Calculations on Ga4Al2Sb5As (C222) with HISS (remark: doubtful: the cell and its end members may not have kept one structure) yield a ΔE_mix vs. F222 Ga₂AlSb₃ and F222 Ga₂AlAs₃ of 14.89 meV per atom. Calculations on Ga₂AlSbAs₂ (#21) with PET-MAD-S 1.6 (machine-learned potential) (remark: doubtful: the cell and its end members may not have kept one structure) yield a ΔE_mix vs. F222 Ga₂AlSb₃ and F222 Ga₂AlAs₃ of 32.07 meV per atom.